Au2GaLaZn [I-4m2], in the SrAu2ZnGa lattice by HSE12s -> electronic DOS in a window of about ±0.2 eV centered on the Fermi energy 0.581 states/eV per atom